Relaxed structures from a DFT study of these cases:
- an O vacancy with added H near the interface of amorphous Al2O3 on SnO(001)
- an O vacancy near the interface of amorphous Al2O3 on SnO(001)

They can include metastable forms and reference structures, such as a clean host or a free molecule. Learned potentials proposed many of the starting structures, and made any amorphous part.

A periodic cell (Al50HO122Sn48, charge -1), relaxed in r2SCAN+rVV10:
221
Lattice="10.7281 0 0 0 10.7281 0 0 0 28.4067" pbc="T T T"
Sn 1.717 2.022 1.739
Sn 7.058 1.951 1.699
Sn 4.492 4.606 1.695
Sn 9.907 4.722 1.676
Sn 7.129 7.357 1.676
Sn 9.675 10.111 1.69
Sn 1.799 7.431 1.854
Sn 4.276 9.984 1.89
O 8.506 3.353 2.727
O 5.883 5.934 2.823
O 3.196 6.012 2.825
O 8.565 6.041 2.826
O 5.691 8.612 2.843
O 0.331 8.791 2.813
O 5.634 0.574 2.866
O 0.275 0.735 2.853
O 3.143 3.322 2.916
O 5.818 3.253 2.931
O 0.451 3.417 2.942
O 0.532 6.107 2.909
O 8.383 8.728 2.889
O 2.941 0.647 2.976
O 8.303 0.69 2.964
O 3.012 8.673 3.147
Sn 9.737 2.057 4.019
Sn 7.207 4.644 3.975
Sn 9.787 7.404 4.013
Sn 7.032 10.015 4.05
Sn 4.407 1.975 4.08
Sn 1.824 4.691 4.056
Sn 4.493 7.259 4.071
Sn 1.582 10.095 4.108
Sn 1.724 1.917 6.542
Sn 7.108 1.876 6.542
Sn 4.522 4.555 6.55
Sn 9.912 4.62 6.533
Sn 7.149 7.274 6.534
Sn 4.341 9.89 6.546
Sn 1.787 7.286 6.565
Sn 9.702 9.974 6.558
O 5.681 0.503 7.627
O 8.538 3.249 7.608
O 5.711 8.548 7.602
O 0.35 8.64 7.634
O 2.994 0.544 7.708
O 0.318 0.593 7.654
O 3.162 3.216 7.659
O 5.848 3.192 7.732
O 0.482 3.285 7.695
O 3.196 5.909 7.663
O 5.894 5.878 7.684
O 8.562 5.936 7.674
O 0.517 5.968 7.728
O 8.406 8.614 7.746
O 8.362 0.568 7.765
O 3.036 8.595 7.797
Sn 4.412 1.846 8.814
Sn 7.23 4.571 8.805
Sn 9.826 7.284 8.847
Sn 1.663 9.955 8.85
Sn 9.769 1.922 8.855
Sn 1.86 4.579 8.86
Sn 4.488 7.211 8.866
Sn 7.018 9.942 8.877
Sn 7.045 1.887 11.229
Sn 4.769 4.276 11.173
Sn 1.798 1.751 11.288
Sn 9.963 4.487 11.274
Sn 1.938 7.139 11.289
Sn 7.123 7.118 11.331
Sn 9.627 9.983 11.276
Sn 4.327 9.803 11.398
O 0.264 0.554 12.337
O 3.287 5.774 12.348
O 0.328 8.58 12.291
O 3.449 3.043 12.449
O 0.625 3.196 12.438
O 8.534 3.197 12.418
O 8.67 5.888 12.369
O 2.931 0.387 12.549
O 5.643 0.478 12.486
O 5.996 5.6 12.511
O 0.617 5.882 12.456
O 5.719 8.429 12.474
O 8.334 0.475 12.598
O 8.398 8.523 12.556
O 3.026 8.441 12.666
Sn 9.895 7.219 13.336
Sn 2.055 4.421 13.503
Sn 9.781 1.831 13.617
Sn 1.596 9.843 13.638
H 5.991 2.991 13.672
Sn 4.484 7.029 13.679
Sn 7.016 9.877 13.662
Sn 4.394 1.673 13.83
Sn 7.338 4.487 13.787
O 10.516 4.598 15.584
Al 10.433 6.555 15.836
O 1.543 6.289 16.025
O 3.12 8.827 16.395
Al 1.413 4.555 16.466
O 0.136 8.22 16.653
O 8.977 6.091 16.892
Al 1.912 7.744 16.917
O 2.629 3.53 17.044
Al 9.564 4.415 17.055
O 8.915 0.079 17.286
O 0.597 1.64 17.291
O 8.665 3.003 17.55
O 5.842 4.071 17.639
Al 9.901 9.323 17.607
Al 3.898 9.822 17.551
Al 2.218 2.039 17.793
O 3.421 0.737 17.883
Al 9.727 1.556 17.851
O 8.34 8.572 17.946
O 0.315 4.727 18.017
O 5.68 9.437 17.957
Al 7.361 10.243 18.15
Al 6.995 3.008 18.344
Al 8.389 6.875 18.351
O 4.401 6.708 18.465
O 1.76 7.126 18.624
O 6.732 1.265 18.672
O 6.789 6.667 18.897
Al 5.561 7.933 18.948
Al 5.762 5.174 18.989
O 3.085 9.341 19.077
O 0.006 9.463 19.185
Al 0.52 5.933 19.324
O 9.609 1.274 19.576
O 9.481 6.211 19.564
O 2.221 1.968 19.662
Al 3.253 6.185 19.659
Al 3.039 0.303 19.791
O 7.107 4.106 19.779
Al 1.603 8.602 19.899
O 7.7 10.147 19.943
O 1.909 5.04 20.172
Al 6.449 0.809 20.44
O 4.588 5.169 20.406
Al 9.557 10.111 20.421
O 4.585 0.608 20.632
O 5.7 8.424 20.681
Al 2.115 3.334 20.785
O 0.563 7.306 20.751
O 3.013 7.379 21.007
Al 10.003 2.058 21.051
O 1.908 10.023 21.062
Al 9.437 6.712 21.335
O 8.959 8.5 21.284
O 6.261 2.324 21.402
Al 7.264 3.914 21.548
Al 7.245 9.032 21.509
O 0.593 3.085 21.583
O 10.075 0.433 21.809
O 3.58 3.192 21.783
O 8.866 3.179 21.807
Al 4.64 1.816 21.948
O 7.881 5.833 21.873
Al 4.472 7.949 21.885
Al 1.501 6.454 22.049
O 6.873 10.707 22.082
Al 4.357 4.868 22.197
O 10.595 5.615 22.331
O 5.002 6.519 22.707
Al 2.107 9.508 22.721
Al 10.124 3.933 22.909
O 2.644 5.311 22.875
O 3.869 9.239 22.943
O 6.03 4.348 22.989
Al 6.745 6.366 23.122
O 6.924 8.261 23.074
O 1.503 7.872 23.206
Al 10.514 0.597 23.523
O 4.399 1.098 23.538
Al 7.398 0.625 23.599
O 1.376 10.638 23.824
O 10.502 2.317 23.91
O 7.302 2.285 24.101
O 8.963 10.694 24.107
O 9.124 4.421 24.322
Al 4.675 9.992 24.345
O 4.008 3.689 24.629
Al 2.666 4.842 24.607
Al 5.875 3.369 24.655
O 7.157 6.642 24.828
O 6.425 10.413 24.805
Al 1.454 7.466 24.916
Al 6.942 8.454 24.882
Al 3.746 1.844 25.081
O 1.081 4.316 25.172
O 5.144 8.415 25.23
Al 8.399 2.997 25.406
O 2.895 6.454 25.387
O 10.677 6.739 25.437
Al 0.498 2.558 25.557
O 3.614 10.63 25.624
O 2.106 1.853 25.684
Al 10.094 5.044 25.682
Al 1.697 0.015 25.805
O 1.44 8.927 25.798
O 5.308 2.05 25.869
O 6.994 4.037 25.881
Al 9.107 10.61 25.898
O 10.703 0.604 25.955
O 8.477 8.873 26.005
Al 7.072 5.72 26.332
Al 4.325 7.221 26.279
Al 6.331 0.755 26.415
O 8.034 1.2 26.397
O 9.863 3.337 26.43
Al 9.598 7.563 26.654
O 8.78 5.984 26.836
O 5.547 6.226 26.962
O 3.432 8.251 27.416
Al 3.894 10.008 27.404
Al 1.608 8.694 27.597
O 5.543 10.504 27.566
O 2.135 10.418 27.675
O 10.682 8.165 27.863

A periodic cell (Al50HO122Sn48, charge +3), relaxed in r2SCAN+rVV10:
221
Lattice="10.7281 0 0 0 10.7281 0 0 0 28.4067" pbc="T T T"
Sn 6.978 2.161 1.595
Sn 4.413 4.808 1.609
Sn 9.863 4.917 1.594
Sn 7.095 7.573 1.582
Sn 9.662 10.277 1.614
Sn 1.644 2.185 1.667
Sn 4.225 10.158 1.834
Sn 1.768 7.601 1.855
O 8.421 3.563 2.639
O 5.832 6.147 2.721
O 8.52 6.248 2.745
O 5.571 0.781 2.798
O 0.217 0.902 2.825
O 8.249 0.894 2.829
O 3.053 3.495 2.842
O 3.149 6.186 2.821
O 5.68 8.825 2.81
O 8.366 8.933 2.835
O 0.312 8.964 2.808
O 2.885 0.822 2.915
O 5.738 3.463 2.865
O 0.37 3.584 2.888
O 0.483 6.276 2.883
O 2.991 8.846 3.139
Sn 9.65 2.248 3.916
Sn 7.147 4.858 3.86
Sn 9.734 7.588 3.945
Sn 7.001 10.232 3.947
Sn 4.339 2.169 3.981
Sn 1.759 4.85 3.99
Sn 4.486 7.444 4.005
Sn 1.543 10.285 4.053
Sn 1.599 2.141 6.42
Sn 7.011 2.149 6.387
Sn 4.471 4.798 6.394
Sn 9.833 4.883 6.437
Sn 1.775 7.53 6.48
Sn 7.149 7.544 6.481
Sn 4.328 10.096 6.454
Sn 9.684 10.211 6.48
O 2.918 0.751 7.539
O 5.611 0.751 7.536
O 3.035 3.451 7.511
O 8.418 3.533 7.495
O 0.226 0.846 7.641
O 8.278 0.854 7.618
O 5.733 3.445 7.647
O 3.187 6.13 7.58
O 5.864 6.131 7.568
O 8.543 6.217 7.638
O 0.364 8.878 7.592
O 0.36 3.531 7.668
O 0.514 6.201 7.657
O 5.741 8.814 7.655
O 3.066 8.791 7.775
O 8.414 8.912 7.76
Sn 4.299 2.088 8.641
Sn 9.651 2.195 8.723
Sn 1.816 4.82 8.7
Sn 7.146 4.815 8.707
Sn 4.477 7.413 8.78
Sn 9.826 7.533 8.798
Sn 1.652 10.193 8.759
Sn 7.003 10.241 8.762
Sn 1.732 2.227 10.952
Sn 6.592 2.065 11.129
Sn 10.1 4.837 11.17
Sn 4.601 4.659 11.259
Sn 10.126 10.319 11.387
Sn 1.99 7.628 11.586
Sn 6.913 7.596 11.56
O 3.109 3.3 12.107
O 1.044 0.711 12.24
O 0.384 3.348 12.332
O 0.203 8.659 12.343
Sn 4.403 10.369 12.319
O 7.959 3.111 12.438
O 0.754 6.032 12.355
O 3.431 5.954 12.447
O 8.829 5.838 12.534
O 6.333 0.549 12.556
O 6.104 5.791 12.55
O 5.408 8.541 12.733
H 8.416 2.357 12.869
O 8.212 8.524 12.997
O 9.202 0.599 13.103
Sn 2.006 4.564 13.387
Sn 9.9 7.351 13.483
O 2.755 8.324 13.454
Sn 7.479 4.787 13.759
Sn 0.129 1.668 13.883
Sn 4.481 7.097 13.97
Sn 7.565 10.303 14
O 3.776 0.219 14.31
Sn 2.024 9.79 14.71
Sn 4.293 2.012 15.477
O 10.578 4.554 15.548
Al 10.562 6.525 15.941
O 1.735 6.149 16.169
O 3.139 8.77 16.344
Al 1.447 4.408 16.38
O 0.067 8.122 16.637
O 2.612 3.159 16.679
O 9.009 5.931 16.891
Al 9.615 4.273 17.019
O 3.576 0.791 17.104
Al 2.573 7.327 17.16
O 0.569 1.398 17.304
O 8.889 10.625 17.308
O 8.691 2.843 17.481
Al 3.927 9.846 17.496
Al 9.851 9.124 17.642
Al 2.181 1.782 17.711
O 5.751 3.723 17.706
Al 9.701 1.365 17.878
O 5.63 9.331 17.925
O 0.395 4.524 17.975
O 8.249 8.391 17.998
O 4.052 6.925 18.247
Al 7.347 10.076 18.163
Al 7.061 2.769 18.337
Al 8.312 6.678 18.321
O 6.699 1.069 18.653
O 6.613 6.415 18.657
O 1.663 7.045 18.676
Al 5.519 7.787 18.85
O 2.873 9.571 18.904
Al 5.859 4.838 19.044
O 10.65 9.315 19.239
Al 0.485 5.765 19.316
O 2.357 1.757 19.521
O 9.431 6.035 19.537
O 9.534 1.155 19.591
Al 3.206 6.134 19.659
O 7.206 3.909 19.755
Al 1.476 8.485 19.888
O 7.668 9.995 19.956
Al 2.926 0.122 20.121
O 1.949 4.882 20.056
O 4.601 5.167 20.262
Al 6.444 0.643 20.453
Al 9.493 9.947 20.476
O 5.68 8.244 20.586
O 4.557 0.462 20.667
Al 2.139 3.185 20.67
O 0.518 7.122 20.774
O 3.006 7.358 20.934
Al 9.994 1.898 21.071
O 1.849 9.828 21.131
Al 9.389 6.539 21.329
O 8.905 8.323 21.296
O 6.28 2.185 21.351
O 0.64 2.89 21.453
Al 7.198 8.873 21.503
O 3.628 3.095 21.629
Al 7.291 3.758 21.578
O 10.062 0.271 21.82
O 8.884 3.036 21.824
O 7.826 5.673 21.838
Al 4.474 7.838 21.866
Al 4.672 1.724 21.957
Al 1.407 6.302 22.113
O 6.826 10.553 22.08
Al 4.327 4.748 22.151
O 10.544 5.431 22.325
O 4.954 6.371 22.641
O 2.614 5.168 22.816
Al 2.073 9.314 22.802
O 5.987 4.202 22.935
O 3.845 9.111 22.926
Al 10.097 3.78 22.961
O 6.81 8.106 23.041
Al 6.689 6.209 23.105
O 1.462 7.696 23.249
O 4.363 0.995 23.513
Al 7.348 0.491 23.599
Al 10.482 0.45 23.563
O 1.357 10.5 23.826
O 10.522 2.19 23.852
O 7.249 2.16 24.082
O 8.906 10.559 24.087
O 9.057 4.275 24.328
Al 4.638 9.851 24.349
O 3.968 3.557 24.573
Al 2.63 4.712 24.579
Al 5.822 3.232 24.654
O 7.099 6.496 24.803
O 6.375 10.278 24.794
Al 6.882 8.309 24.874
Al 1.41 7.315 24.978
Al 3.697 1.712 25.068
O 1.02 4.202 25.094
O 5.087 8.276 25.221
Al 8.331 2.856 25.435
O 2.862 6.307 25.389
Al 0.465 2.448 25.526
O 10.621 6.605 25.464
O 3.57 10.513 25.6
O 2.062 1.739 25.675
Al 10.025 4.918 25.687
O 1.398 8.803 25.803
Al 1.653 10.625 25.799
O 10.646 0.478 25.87
O 5.255 1.923 25.859
O 6.93 3.908 25.878
Al 9.048 10.471 25.882
O 8.411 8.739 25.984
Al 7.014 5.593 26.326
Al 4.276 7.103 26.303
Al 6.279 0.628 26.407
O 7.985 1.079 26.378
O 9.83 3.204 26.416
Al 9.531 7.443 26.665
O 8.715 5.857 26.836
O 5.513 6.125 26.983
O 3.381 8.15 27.425
Al 3.84 9.905 27.388
Al 1.541 8.611 27.616
O 2.08 10.334 27.65
O 5.503 10.369 27.554
O 10.601 8.09 27.861

A periodic cell (Al50HO122Sn48, charge +1), relaxed in r2SCAN+rVV10:
221
Lattice="10.7281 0 0 0 10.7281 0 0 0 28.4067" pbc="T T T"
Sn 6.991 2.181 1.623
Sn 4.436 4.849 1.641
Sn 9.881 4.913 1.626
Sn 7.108 7.579 1.611
Sn 9.649 10.283 1.642
Sn 1.651 2.215 1.694
Sn 4.215 10.209 1.849
Sn 1.769 7.624 1.869
O 8.444 3.555 2.657
O 5.564 0.82 2.802
O 0.214 0.909 2.816
O 8.245 0.887 2.843
O 3.075 3.54 2.837
O 3.169 6.239 2.826
O 5.854 6.183 2.765
O 8.543 6.244 2.754
O 5.667 8.863 2.775
O 0.305 8.968 2.808
O 2.881 0.863 2.933
O 5.761 3.498 2.868
O 0.391 3.589 2.916
O 0.505 6.277 2.881
O 8.357 8.926 2.857
O 2.986 8.895 3.117
Sn 7.168 4.869 3.904
Sn 4.352 2.214 4.012
Sn 9.663 2.247 3.953
Sn 1.779 4.873 4.022
Sn 4.493 7.495 4.027
Sn 9.743 7.589 3.978
Sn 6.989 10.242 3.972
Sn 1.537 10.306 4.075
Sn 1.637 2.163 6.477
Sn 7.04 2.175 6.472
Sn 4.5 4.861 6.494
Sn 9.862 4.855 6.5
Sn 1.785 7.524 6.511
Sn 7.159 7.556 6.522
Sn 4.33 10.177 6.469
Sn 9.669 10.192 6.518
O 3.08 3.498 7.544
O 0.256 0.808 7.63
O 2.933 0.808 7.611
O 5.616 0.826 7.576
O 8.454 3.51 7.571
O 0.358 8.856 7.591
O 5.729 8.877 7.573
O 8.296 0.824 7.657
O 0.398 3.5 7.701
O 5.771 3.512 7.698
O 0.527 6.181 7.675
O 3.207 6.189 7.658
O 5.892 6.198 7.667
O 8.569 6.192 7.661
O 3.049 8.857 7.723
O 8.409 8.874 7.786
Sn 4.335 2.146 8.716
Sn 9.697 2.154 8.789
Sn 1.831 4.832 8.783
Sn 7.188 4.845 8.782
Sn 4.486 7.523 8.824
Sn 9.838 7.518 8.832
Sn 1.653 10.192 8.77
Sn 6.982 10.247 8.818
Sn 1.792 2.121 11.036
Sn 6.686 2.28 11.146
Sn 10.019 4.613 11.269
Sn 4.617 4.709 11.252
Sn 6.913 7.79 11.443
Sn 10.148 10.224 11.463
Sn 1.955 7.472 11.621
O 3.141 3.282 12.13
O 8.43 3.074 12.198
Sn 4.437 10.558 12.266
O 1.088 0.593 12.359
O 0.465 3.216 12.431
O 0.204 8.54 12.404
O 8.716 5.75 12.482
O 0.717 5.909 12.481
O 6.021 6.195 12.488
O 6.337 0.744 12.606
H 8.77 2.227 12.57
O 3.41 5.916 12.609
O 5.49 8.805 12.7
O 8.239 8.572 12.928
O 9.221 0.575 13.126
O 2.841 8.395 13.335
Sn 2.05 4.492 13.437
Sn 7.137 4.609 13.441
Sn 9.788 7.224 13.451
Sn 4.609 7.224 13.906
Sn 0.135 1.618 13.954
Sn 7.502 10.321 13.957
O 3.732 0.282 14.297
Sn 2.002 9.774 14.588
Sn 4.284 2.007 15.432
O 10.544 4.535 15.533
Al 10.503 6.497 15.9
O 1.698 6.144 16.142
Al 1.447 4.391 16.289
O 3.113 8.755 16.337
O 2.598 3.177 16.738
O 0.012 8.069 16.652
O 8.955 5.892 16.883
Al 9.6 4.253 16.999
O 3.564 0.788 17.123
Al 2.556 7.307 17.121
O 8.862 10.618 17.31
O 0.562 1.36 17.353
O 8.679 2.826 17.49
Al 3.887 9.837 17.467
Al 9.815 9.11 17.619
Al 2.177 1.78 17.71
O 5.739 3.731 17.71
Al 9.684 1.35 17.878
O 5.598 9.331 17.924
O 0.369 4.517 17.96
O 8.212 8.383 17.99
Al 7.313 10.068 18.14
O 4.041 6.904 18.241
Al 7.044 2.768 18.323
Al 8.29 6.666 18.299
O 6.681 1.069 18.65
O 6.597 6.414 18.677
O 1.661 7.035 18.665
Al 5.497 7.783 18.833
O 2.855 9.551 18.903
Al 5.845 4.837 19.044
O 10.62 9.315 19.219
Al 0.466 5.755 19.273
O 2.344 1.748 19.535
O 9.416 6.044 19.525
O 9.503 1.132 19.598
Al 3.184 6.125 19.642
O 7.191 3.902 19.756
Al 1.443 8.492 19.85
O 7.638 9.983 19.941
Al 2.915 0.11 20.105
O 1.922 4.882 20.065
O 4.579 5.153 20.261
Al 6.427 0.637 20.438
Al 9.469 9.954 20.454
O 5.655 8.236 20.58
O 4.544 0.449 20.666
Al 2.124 3.179 20.661
O 0.502 7.136 20.758
O 2.989 7.316 20.955
Al 9.983 1.886 21.065
O 1.836 9.814 21.117
O 6.265 2.176 21.348
Al 9.394 6.545 21.308
O 8.89 8.326 21.285
O 0.626 2.883 21.454
Al 7.181 8.867 21.482
O 3.612 3.086 21.629
Al 7.282 3.749 21.568
O 10.056 0.26 21.815
O 8.876 3.026 21.817
O 7.829 5.668 21.832
Al 4.656 1.714 21.948
Al 4.46 7.822 21.861
Al 4.318 4.742 22.136
Al 1.423 6.302 22.071
O 6.82 10.547 22.069
O 10.551 5.429 22.304
O 4.955 6.36 22.639
O 2.612 5.16 22.813
Al 2.062 9.299 22.785
Al 10.103 3.776 22.937
O 5.979 4.191 22.925
O 3.835 9.101 22.919
O 6.804 8.101 23.027
Al 6.69 6.207 23.092
O 1.455 7.683 23.235
O 4.354 0.987 23.507
Al 10.48 0.439 23.557
Al 7.344 0.478 23.588
O 10.518 2.18 23.842
O 1.355 10.486 23.815
O 7.246 2.149 24.066
O 8.902 10.548 24.079
O 9.062 4.266 24.308
Al 4.627 9.84 24.348
Al 5.817 3.221 24.638
O 3.963 3.546 24.573
Al 2.628 4.705 24.57
O 7.104 6.491 24.787
O 6.368 10.267 24.779
Al 6.875 8.302 24.86
Al 1.404 7.305 24.963
Al 3.695 1.698 25.067
O 1.02 4.191 25.089
O 5.082 8.262 25.2
Al 8.331 2.846 25.413
O 2.856 6.3 25.381
O 10.614 6.595 25.444
Al 0.462 2.436 25.515
O 3.571 10.509 25.603
O 2.058 1.727 25.665
Al 10.022 4.908 25.673
O 5.258 1.913 25.849
O 1.408 8.788 25.796
Al 1.656 10.608 25.799
O 10.645 0.464 25.853
O 6.931 3.9 25.854
Al 9.047 10.457 25.875
O 8.404 8.727 25.966
Al 7.012 5.583 26.309
Al 4.269 7.102 26.294
Al 6.28 0.617 26.398
O 7.985 1.07 26.357
O 9.824 3.191 26.398
Al 9.523 7.429 26.652
O 8.712 5.842 26.814
O 5.505 6.108 26.947
O 3.387 8.148 27.421
Al 3.839 9.906 27.425
O 5.515 10.341 27.53
Al 1.54 8.596 27.624
O 2.069 10.324 27.639
O 10.595 8.084 27.832

A periodic cell (Al50HO122Sn48, net moment 1 μB), relaxed in r2SCAN+rVV10:
221
Lattice="10.7281 0 0 0 10.7281 0 0 0 28.4067" pbc="T T T"
Sn 7.077 1.949 1.687
Sn 1.742 2.003 1.725
Sn 4.521 4.589 1.685
Sn 9.939 4.722 1.66
Sn 7.143 7.359 1.664
Sn 9.693 10.105 1.673
Sn 1.819 7.411 1.848
Sn 4.291 9.961 1.882
O 8.535 3.361 2.716
O 0.293 0.725 2.85
O 5.906 5.926 2.818
O 3.221 5.986 2.82
O 8.589 6.048 2.807
O 0.344 8.783 2.808
O 5.65 0.564 2.856
O 5.849 3.244 2.947
O 3.172 3.3 2.912
O 0.48 3.408 2.937
O 0.555 6.099 2.925
O 5.707 8.602 2.864
O 8.397 8.734 2.886
O 2.957 0.626 2.978
O 8.319 0.698 2.96
O 3.022 8.646 3.161
Sn 9.758 2.055 3.999
Sn 7.239 4.645 3.956
Sn 1.853 4.672 4.043
Sn 9.804 7.403 3.995
Sn 7.049 10.017 4.036
Sn 4.429 1.956 4.066
Sn 4.511 7.239 4.063
Sn 1.595 10.08 4.093
Sn 1.741 1.913 6.534
Sn 7.115 1.895 6.521
Sn 4.545 4.541 6.532
Sn 9.925 4.628 6.519
Sn 1.801 7.279 6.548
Sn 7.164 7.282 6.528
Sn 4.357 9.888 6.536
Sn 9.718 9.984 6.546
O 5.695 0.507 7.613
O 8.553 3.27 7.599
O 3.216 5.892 7.643
O 0.364 8.644 7.635
O 3.005 0.525 7.694
O 0.325 0.602 7.669
O 3.176 3.206 7.663
O 0.493 3.283 7.725
O 5.907 5.883 7.68
O 0.542 5.964 7.739
O 8.584 5.959 7.657
O 5.731 8.561 7.653
O 8.368 0.594 7.753
O 5.864 3.195 7.757
O 3.056 8.571 7.802
O 8.414 8.64 7.755
Sn 4.431 1.837 8.814
Sn 9.783 1.937 8.827
Sn 1.875 4.58 8.833
Sn 7.248 4.58 8.8
Sn 4.492 7.204 8.84
Sn 9.841 7.292 8.835
Sn 1.678 9.949 8.838
Sn 7.033 9.955 8.847
Sn 4.653 4.421 11.207
Sn 1.797 1.756 11.301
Sn 7.066 1.862 11.35
Sn 9.96 4.493 11.281
Sn 7.129 7.141 11.345
Sn 1.908 7.191 11.287
Sn 9.667 9.967 11.282
Sn 4.341 9.805 11.426
O 3.3 5.79 12.311
O 0.352 8.571 12.318
O 0.276 0.541 12.364
O 3.442 3.072 12.433
O 8.563 3.216 12.436
O 8.665 5.902 12.384
O 5.646 0.46 12.517
O 0.614 3.186 12.469
O 5.993 5.605 12.5
O 0.624 5.886 12.457
O 5.737 8.432 12.524
O 2.947 0.41 12.575
O 8.323 0.505 12.561
O 8.429 8.546 12.573
O 3.033 8.45 12.692
Sn 9.903 7.219 13.366
H 6.054 2.965 13.461
Sn 2.026 4.448 13.522
Sn 9.824 1.854 13.641
Sn 4.468 7.063 13.712
Sn 1.608 9.858 13.68
Sn 7.046 9.872 13.687
Sn 4.386 1.704 13.82
Sn 7.341 4.506 13.782
O 10.516 4.591 15.599
Al 10.435 6.553 15.872
O 1.545 6.282 16.042
O 3.121 8.82 16.384
Al 1.401 4.556 16.518
O 0.137 8.22 16.657
O 8.972 6.084 16.901
Al 1.918 7.74 16.938
O 2.625 3.508 17.017
Al 9.556 4.407 17.075
O 8.91 0.07 17.287
O 0.586 1.643 17.284
O 8.656 2.993 17.549
O 5.839 4.064 17.64
Al 9.895 9.316 17.621
Al 3.892 9.813 17.556
Al 2.211 2.027 17.793
O 3.416 0.73 17.869
Al 9.719 1.546 17.859
O 8.334 8.562 17.947
O 0.307 4.725 18.035
O 5.673 9.427 17.957
Al 7.355 10.236 18.16
Al 6.986 2.997 18.352
Al 8.38 6.869 18.366
O 4.383 6.71 18.466
O 1.747 7.122 18.634
O 6.724 1.255 18.675
O 6.777 6.657 18.897
Al 5.758 5.162 18.997
Al 5.551 7.925 18.956
O 3.065 9.338 19.071
O 10.725 9.455 19.196
Al 0.513 5.932 19.351
O 9.601 1.27 19.58
O 9.472 6.203 19.574
O 2.215 1.963 19.657
Al 3.249 6.179 19.673
Al 3.028 0.296 19.799
O 7.103 4.097 19.783
Al 1.596 8.596 19.914
O 7.694 10.139 19.949
O 1.907 5.031 20.172
Al 6.441 0.801 20.447
O 4.586 5.167 20.412
Al 9.548 10.101 20.434
O 4.576 0.602 20.633
O 5.691 8.418 20.686
Al 2.107 3.325 20.79
O 0.555 7.298 20.762
O 3.004 7.379 21.013
Al 9.993 2.053 21.058
O 1.905 10.019 21.069
Al 9.422 6.704 21.35
O 8.948 8.491 21.292
O 6.254 2.318 21.405
Al 7.234 9.024 21.52
O 0.585 3.078 21.586
Al 7.256 3.908 21.556
O 10.066 0.427 21.814
O 3.573 3.187 21.784
O 8.857 3.174 21.815
O 7.869 5.827 21.88
Al 4.465 7.943 21.895
Al 4.633 1.81 21.952
Al 1.49 6.452 22.065
O 6.865 10.701 22.089
Al 4.349 4.861 22.207
O 10.585 5.609 22.339
O 4.991 6.512 22.717
Al 2.101 9.507 22.731
Al 10.115 3.927 22.919
O 2.634 5.306 22.881
O 3.861 9.234 22.95
O 6.022 4.341 22.996
Al 6.733 6.359 23.133
O 6.911 8.255 23.084
O 1.494 7.871 23.216
Al 10.504 0.595 23.528
O 4.393 1.093 23.542
Al 7.39 0.622 23.605
O 1.367 10.637 23.831
O 10.493 2.314 23.918
O 7.295 2.282 24.111
O 8.954 10.692 24.114
O 9.115 4.419 24.332
Al 4.67 9.99 24.347
O 4 3.687 24.632
Al 2.657 4.839 24.614
Al 5.867 3.366 24.663
O 7.147 6.638 24.839
O 6.417 10.41 24.813
Al 1.447 7.463 24.925
Al 6.936 8.45 24.892
Al 3.736 1.844 25.082
O 1.072 4.313 25.18
O 5.137 8.415 25.244
Al 8.39 2.996 25.415
O 2.888 6.451 25.394
O 10.671 6.737 25.453
Al 0.489 2.556 25.565
O 3.603 10.624 25.623
O 2.098 1.85 25.69
Al 10.087 5.042 25.692
Al 1.686 0.016 25.805
O 1.425 8.928 25.804
O 5.297 2.047 25.875
O 6.984 4.034 25.891
Al 9.098 10.609 25.905
O 10.694 0.603 25.967
O 8.472 8.871 26.019
Al 7.064 5.718 26.343
Al 4.319 7.215 26.286
Al 6.32 0.753 26.419
O 8.024 1.196 26.411
O 9.855 3.336 26.441
Al 9.593 7.562 26.667
O 8.772 5.984 26.853
O 5.542 6.227 26.983
O 3.421 8.247 27.421
Al 3.885 10.002 27.385
Al 1.6 8.697 27.595
O 5.527 10.512 27.581
O 2.133 10.417 27.684
O 10.68 8.16 27.884
